Simulation summary

At the PBEsol level, orthorhombic Hf₃ZrC₄ [Cmmm] (in the unit cell of ZrTa₃C₄) shows an EPC constant λ of 0.143 and a 300 K electron mean free path of 31.60 nm. According to DSH, rhombohedral SnBaO₃ [R-3c] (in the unit cell of PbSnO₃) has a calculated Eg of 4.5 eV. Measurements on unstrained SnBaO3 (cubic perovskite, Pm-3m) find a band gap of 2.99 eV (single crystal, 297 K, indirect, optical transmission). According to DD-r²SCANH+SOC, cubic La₂CaO₄ [Fd-3m] has a calculated Eg of 6.5 eV. At the PET-OMat-S (machine-learned potential) level, tetragonal CuCaSiGe₂ [I4mm] shows a volume of 19 Å³/atom.